Simulation summary

| Compound | Symmetry | System | Method | D(E) averaged from about 0.2 eV below to about 0.2 eV above E<sub>F</sub> [states/eV per atom] | Elastic strain energy [meV atom⁻¹] | Uniaxial stress σ (positive in tension) [GPa] |
|---|---|---|---|---|---|---|
| IrNiSi<sub>4</sub> | R-3m | +1.6% axial strain in the [0001] direction | LDA | 0.222 | 2.037 | 2.659 |